Simulation summary

Calculations on a surface O atom (bonded to H and 3 Zn; donating an H bond to O; 1.8 Å below the adsorbate-free surface's top heavy atom) beside reacted acetylacetone (enol) (split into C5H7O2 (on Zn) and H (on O)) on fluorinated wurtzite ZnO(10-10) (F coverage 11.9 nm⁻²) (adsorption density 0.75 nm⁻²) with r²SCAN+rVV10 (remark: the surface is metastable, as it has a lower form; other products may be lower) yield an interatomic distance between bonded O and H atoms of 1.02 Å, a minimum bond distance r_min(O–Zn) of 1.96 Å, a maximum O–Zn bond length of 2.05 Å and a d(H···O) of the donated H-bond of 1.51 Å. Calculations on a surface O atom (bonded to H and Hf, and to Ta of the adsorbate; donating an H bond to O; 1.5 Å below the adsorbate-free surface's top heavy atom) beside intact adsorbed TaF5 on OH-terminated amorphous HfO2 (6.7 OH nm⁻²) (adsorption density 0.84 nm⁻²) with r²SCAN+rVV10 (remark: one small patch, and a learned potential made the glass) yield an interatomic distance between bonded O and H atoms of 1.01 Å, an interatomic distance between bonded O and Hf atoms of 2.16 Å, an O(surface)-Ta(adsorbate) bond distance of 2.10 Å and a d(H···O) of the donated H-bond of 1.68 Å. With r²SCAN+rVV10, we obtain for a surface O atom (bonded to H and 2 Ti; 0.9 Å below the adsorbate-free surface's top heavy atom) beside the adsorbed product of the step OH* + MeSO3H → O3SMe* + H2O on hydroxyl-covered anatase TiO2(001) with a terminal OH density of 4.7 × 10¹⁴ cm⁻² (adsorption density 0.78 nm⁻²) (remark: the real surface's full reconstruction is left out; the product may have lower forms) an interatomic distance between bonded O and H atoms of 0.97 Å, a minimum bond distance r_min(O–Ti) of 1.92 Å and a maximum O–Ti bond length of 2.60 Å. With r²SCAN+rVV10, we obtain for a surface O atom (bonded to H and 2 La; 0.1 Å above the adsorbate-free surface's top heavy atom) beside reacted HCOOH (split into CHO2 (on La) and H (on O)) on hydroxylated h-La2O3(0001) with 10.0 OH nm⁻² (adsorption density 0.83 nm⁻²) (remark: one of several forms of this termination; the surface is metastable, as it has a lower form; other products may be lower) an interatomic distance between bonded O and H atoms of 0.96 Å, a minimum bond distance r_min(O–La) of 2.41 Å and a maximum O–La bond length of 2.46 Å. Calculations on a surface O atom (bonded to H and 2 Al, and to Hf of the adsorbate; donating 2 H bonds to O; level with the adsorbate-free surface's top heavy atom; one of 2 alike) beside the adsorbed product of the step O-H* + Hf(NEtMe)4 → O-Hf(NEtMe)3* + HNEtMe on hydroxyl-terminated α-Al2O3(0001) at a bridging OH coverage of 15.3 nm⁻² (adsorption density 0.73 nm⁻²) with r²SCAN+rVV10 (remark: the product may have lower forms) yield an interatomic distance between bonded O and H atoms of 0.98 Å, a minimum bond distance r_min(O–Al) of 1.84 Å, a maximum O–Al bond length of 2.04 Å, an O(surface)-Hf(adsorbate) bond distance of 2.32 Å and a H-to-acceptor separation in the shortest hydrogen bond donated to oxygen of 1.98 Å. With r²SCAN+rVV10, we obtain for a surface O atom (bonded to H and Ge, and to Mg of the adsorbate; 0.1 Å below the adsorbate-free surface's top heavy atom) beside the adsorbed product of the step O-H* + MgCp2 → O-Mg(C5H5)* + CpH on Ge(100)-(2×1) with every dimer capped by one OH and one H, the OH groups aligned on one side of the row (adsorption density 0.78 nm⁻²) (remark: the product may have lower forms) an interatomic distance between bonded O and H atoms of 0.96 Å, an interatomic distance between bonded O and Ge atoms of 1.88 Å and an O(surface)-Mg(adsorbate) bond distance of 2.04 Å. Calculations on an O atom (bonded to H and O, and to Cu of the surface) of intact adsorbed HO2 on clean (111) surface of copper (adsorption density 1.14 nm⁻²) with r²SCAN+rVV10 (remark: at best metastable, as a reacted form is lower) yield an interatomic distance between bonded O and H atoms of 0.97 Å, an O-O bond distance of 1.53 Å, a d(O–Cu_surf) of 2.09 Å and a Δz above the uppermost heavy atom of the adsorbate-free surface of 2.0 Å. With r²SCAN+rVV10, we obtain for a surface O atom (bonded to H and Si, and to Ga of the adsorbate; donating an H bond to N; 0.9 Å below the adsorbate-free surface's top heavy atom) beside intact adsorbed GaMe3 on amorphous Si2N2O surface bearing 1.7 NH2, 3.4 OH and 3.4 NH nm⁻² (adsorption density 0.85 nm⁻²) (remark: one small patch, and a learned potential made the glass; the surface is metastable, as it has a lower form) an interatomic distance between bonded O and H atoms of 0.98 Å, an interatomic distance between bonded O and Si atoms of 1.67 Å, an O(surface)-Ga(adsorbate) bond distance of 2.16 Å and a d(H···N) of the donated H-bond of 2.10 Å. With r²SCAN+rVV10, we obtain for a surface O atom (bonded to H and Ga, and to Hf of the adsorbate; 0.9 Å below the adsorbate-free surface's top heavy atom) beside intact adsorbed Hf(NEtMe)4 on amorphous InGaZnO4 with 6.9 OH per nm² (coverage 0.43 per nm²) (remark: one small patch, and a learned potential made the glass; the surface is metastable, as it has a lower form; at best metastable, as a reacted form is lower) an interatomic distance between bonded O and H atoms of 0.96 Å, an interatomic distance between bonded O and Ga atoms of 1.98 Å and an O(surface)-Hf(adsorbate) bond distance of 2.19 Å. Calculations on a surface O atom (bonded to H and Zr; accepting an H bond from N; 0.4 Å above the adsorbate-free surface's top heavy atom) beside intact adsorbed benzotriazole on hydroxylated monoclinic ZrO2(-111), with 4.5 bridging OH per nm² (coverage 0.75 per nm²) with r²SCAN+rVV10 (remark: at best metastable, as a reacted form is lower; a bond of the surface opens) yield an interatomic distance between bonded O and H atoms of 0.96 Å, an interatomic distance between bonded O and Zr atoms of 2.12 Å and an acceptor···H separation in the H bond accepted from N–H of 1.48 Å. With r²SCAN+rVV10, we obtain for an O atom (bonded to 2 H, and to W of the surface) of intact adsorbed H2O on clean (110) surface of tungsten (adsorption density 0.88 nm⁻²) an interatomic distance between bonded O and H atoms of 0.97 Å, a d(O–W_surf) of 2.26 Å and a Δz above the uppermost heavy atom of the adsorbate-free surface of 2.4 Å.